Calculations on Zr₂TaRu₆In₃ intermetallic in Cmmm, No. 65 with HSE12 yield a theoretical band-gap energy of 0.0 eV.
Calculations on orthorhombic tridymite (SiO₂) in C222₁, No. 20 with RS-DDH yield a theoretical band-gap energy of 10.2 eV. In the lab, SiO2 (phase not stated) shows a band gap of 9.0 eV (300 K).